Within RPBE-D3//r²SCAN+rVV10, B2H6 adsorbed on bare rutile SnO2(110) (coverage 0.78 per nm², reacted: split into B2H5 (on O) and H (on O), 2 B-H bonds opened) (remark: not checked against measurements; electrons probably enter the slab's conduction band, so it's sensitive to the cell and method; depends on the slab's thickness; other products may be lower) is found to have a reactive adsorption energy from the gas (negative if exothermic) of -3.52 eV.

acetylacetone (enol) adsorbed on hydroxylated monoclinic ZrO2(-111), with 2.3 terminal OH, 2.3 bridging OH and 2.3 H2O per nm² (coverage 0.75 per nm², reacted: split into C5H7O2 (on Zr) and H (on O), 1 O-H bond opened) was studied in HSE06-D3//r²SCAN+rVV10 (remark: not checked against measurements; other products may be lower), where its reactive adsorption energy from the gas (negative if exothermic) equals -1.59 eV.

Within r²SCAN+rVV10, SiH2Cl2 on fluorinated anatase TiO2(001) with on-top F at 4.7 nm⁻² (coverage 0.78 per nm², reacted: split into SiH2Cl (on O and Ti) and Cl (on Ti), 1 Si-Cl bond opened) (remark: not checked against measurements; the real surface's reconstruction is left out; other products may be lower) is found to have a reactive adsorption energy from the gas (negative if exothermic) of -0.92 eV.

Within rev-vdW-DF2//r²SCAN+rVV10, the SF6/β-Si3N4(0001) adsorption system, bare surface (coverage 0.67 per nm², reacted: split into SF2 (on N) and 4 × F (on Si), 4 S-F bonds opened) (remark: not checked against measurements; the surface is metastable, as it has a lower form; other products may be lower) is found to have a reactive adsorption energy from the gas (negative if exothermic) of -12.57 eV.

CF2/α-cristobalite SiO2(101) with 4.9 OCH3 nm⁻² (coverage 0.61 per nm², reacted: C2H3F2 (with CH3 from the surface, on O)) was studied in r²SCAN+rVV10 (remark: not checked against measurements; other products may be lower), where its reactive adsorption energy from the gas (negative if exothermic) equals -3.78 eV.

Within rev-vdW-DF2//r²SCAN+rVV10, GaMe3 adsorbed on GaAs(100)-(2×2), ending in As-S pairs (coverage 0.78 per nm², reacted: split into GaC2H6 (on As and S) and CH3 (on As), 1 Ga-C bond opened) (remark: not checked against measurements; other products may be lower) is found to have a reactive adsorption energy from the gas (negative if exothermic) of -1.82 eV.

Within RPBE-D3//r²SCAN+rVV10, InMe3 adsorbed on GaN(10-10), with one F on each top Ga and one H on each top N (coverage 1.01 per nm², reacted: split into InC2H6F (with F from the surface, on F) and CH3 (on Ga), 1 In-C bond opened) (remark: not checked against measurements; other products may be lower) is found to have a reactive adsorption energy from the gas (negative if exothermic) of -1.49 eV.

BCl3 adsorbed on AlN(10-10) whose surface Al and N atoms each bind a single F and a single H, respectively (coverage 1.08 per nm², reacted: split into BFCl2 (with F from the surface, unbound) and Cl (on Al), 1 B-Cl bond opened) was studied in ωB97M-V//r²SCAN+rVV10 (remark: not checked against measurements; other products may be lower), where its reactive adsorption energy from the gas (negative if exothermic) equals -0.88 eV.

Within RPBE-D3//r²SCAN+rVV10, NO adsorbed on Cl-terminated Si(111), with one Cl on each top Si atom (coverage 0.87 per nm², reacted: its N on 2 Si, its O on 1 Si, inserted into a surface bond, and in the surface 1 Si-Si bond opened) (remark: not checked against measurements; other products may be lower) is found to have a reactive adsorption energy from the gas (negative if exothermic) of 0.49 eV.

Within rev-vdW-DF2, ClF3 adsorbed on W(110), with half a layer of O in threefold hollows (2×1) (coverage 0.88 per nm², reacted: split into Cl (on W) and 3 × F (on W), 3 Cl-F bonds opened) (remark: not checked against measurements) is found to have a reactive adsorption energy from the gas (negative if exothermic) of -11.10 eV.

MoCl5 adsorbed on bare Ti(0001) (coverage 0.84 per nm², reacted: split into MoCl2 (on Ti) and 3 × Cl (on Ti), 3 Mo-Cl bonds opened) was studied in vdW-DF2 (remark: the same calculation in r2SCAN+rVV10 missed its lab check; other products may be lower), where its reactive adsorption energy from the gas (negative if exothermic) equals -10.41 eV.

Within ωB97M-V//r²SCAN+rVV10, AlMe2(OiPr) adsorbed on Ge(100)-(2×1), with one Cl on each dimer atom (coverage 0.78 per nm², reacted: AlC5H13OCl (with Cl from the surface, on Ge)) (remark: not checked against measurements; counts from the monomer, though the vapour can be largely dimers; other products may be lower) is found to have a reactive adsorption energy from the gas (negative if exothermic) of -1.25 eV.

Within HSE06-D3//r²SCAN+rVV10, hexafluorobutadiene adsorbed on bare hexagonal La2O3(0001) (coverage 0.83 per nm², reacted: split into 3 × F (on La) and C4F3 (on La and O), 3 C-F bonds opened) (remark: not checked against measurements; other products may be lower) is found to have a reactive adsorption energy from the gas (negative if exothermic) of -5.26 eV.

SiMe3(NHSiMe3) adsorbed on bare wurtzite ZnO(10-10) (coverage 0.54 per nm², reacted: split into Si2C5H16N (on O and Zn) and CH3 (on Zn), 1 Si-C bond opened) was studied in RPBE-D3//r²SCAN+rVV10 (remark: not checked against measurements; other products may be lower), where its reactive adsorption energy from the gas (negative if exothermic) equals -2.79 eV.

SiF4 adsorbed at the bare TiN(111) surface terminated by Ti atoms (coverage 1.08 per nm², reacted: split into SiF3 (on Ti) and F (on Ti), 1 Si-F bond opened) was studied in r²SCAN+rVV10 (remark: this method missed its lab check; the slab's magnetism is unchecked; the slab's magnetism is probably much exaggerated; other products may be lower), where its reactive adsorption energy from the gas (negative if exothermic) equals -3.04 eV.

TMSCl adsorbed on the clean Nb(110) surface (coverage 0.81 per nm², reacted: split into SiC3H9 (on Nb) and Cl (on Nb), 1 Si-Cl bond opened) was studied in vdW-DF2 (remark: the same calculation in r2SCAN+rVV10 missed its lab check; other products may be lower), where its reactive adsorption energy from the gas (negative if exothermic) equals -1.72 eV.

Within HSE06-D3//r²SCAN+rVV10, acetylacetone (enol) adsorbed on bare tetragonal SrTiO3(001), TiO2-ended (coverage 0.83 per nm², reacted: split into C5H7O2 (on Ti) and H (on O), 1 O-H bond opened) (remark: the real surface's reconstruction is left out; other products may be lower) is found to have a reactive adsorption energy from the gas (negative if exothermic) of -2.57 eV.

Within r²SCAN+rVV10, MoO2Cl2 adsorbed on fluorinated bixbyite In2O3(111), with 10.1 F per nm² (coverage 0.56 per nm², reacted: MoO2FCl2 (with F from the surface, on F and In)) (remark: not checked against measurements; one of several forms of this termination; other products may be lower) is found to have a reactive adsorption energy from the gas (negative if exothermic) of -1.74 eV.

Si2H6 on the clean bixbyite Y2O3(111) surface (coverage 0.52 per nm², reacted: split into SiH3 (on Y) and SiH3 (on O), 1 Si-Si bond opened) was studied in r²SCAN+rVV10 (remark: not checked against measurements; other products may be lower), where its reactive adsorption energy from the gas (negative if exothermic) equals -2.26 eV.